Simulation summary

r2SCAN meta-GGA gives ScMgSb (scandium magnesium antimonide) (P4/nmm) a quadrupole coupling size (Mg) of 8.49 MHz, a highest NQR line (Mg) of 2.55 MHz, a field gradient Vzz (Sb) of -4.31 ×10²¹ V/m², a field gradient's asymmetry (Sb) of 0.00, a quadrupole coupling size (Sb) of 56.6 MHz and a highest NQR line (Sb) of 17.0 MHz.